Compound & Symmetry & Case & Functional & Remark & Result & experimental value \\
\hline
Ag$_{2}$Zn & I4/mmm & +1.2% biaxial strain in the (100) plane & WC & - & DOS within ~0.2 eV of E$_{F}$ 0.284 states/eV per atom; Fermi-surface average of v$_{F}$ 11.49 10⁵ m/s & - \\
Cr2AlGaS6 & Cm & - & optPBE-vdW & - & heat of formation -0.94 eV atom⁻¹ & - \\
Hg$_{5}$Sn$_{3}$Se$_{8}$ & R$\bar{3}$m & - & GGA-PBEsol & - & computed energy band gap 0.00 eV & - \\
CrMn$_{2}$Ga & Fm$\bar{3}$m & - & r²SCAN & doubtful: the run may have ended in a false, metastable or unconverged electronic or spin state; without LO-TO splitting & highest-frequency Γ mode without LO–TO splitting 248 cm-1 & - \\
InGa$_{3}$P$_{3}$As & P3m1 & - & PET-OMat-S (machine-learned potential) & - & heat of formation -0.32 eV atom⁻¹ & - \\
Ca$_{4}$SeTe$_{3}$ & Cmmm & - & r2SCAN+SOC & doubtful: it includes the strain energy of another functional's geometry & heat of formation -2.00 eV atom⁻¹ & - \\
Sc$_{2}$S$_{3}$ & R$\bar{3}$ & at 1 GPa & r2SCAN+D3(BJ) & - & computed lowest direct band-gap energy E$_{dir}$ 2.053 eV & Sc2S3 (Fddd) at ambient pressure: band gap 2.78 eV \\
W2IrCo & Pmmm & - & WC & - & atomic volume 13.9 Å³/atom & - \\
Rb5CuO2Te & P4/mmm & - & SevenNet-l3i5 (machine-learned potential) & without LO-TO splitting & highest-frequency Γ mode without LO–TO splitting 609 cm-1 & - \\
InZrY$_{2}$O & P4/mmm & - & WC & - & DOS within ~0.2 eV of E$_{F}$ 0.666 states/eV per atom & - \\
BeZnSn$_{2}$N$_{4}$ & I$\bar{4}$ & - & GGA-PBEsol & - & directionally averaged hole effective mass (harmonic mean) 0.217 m_0; G$_{VRH}$ 79.01 GPa; E$_{VRH}$ 202.8 GPa; stiffness matrix element C11 210.1 GPa; stiffness matrix element C12 126.8 GPa & - \\
K$_{6}$Au$_{4}$BrCl & I4/mmm & - & vdW-DF-C09 & doubtful: the gap is so narrow that the bands may be crossed or inverted & computed lowest direct band-gap energy E$_{dir}$ 0.616 eV & - \\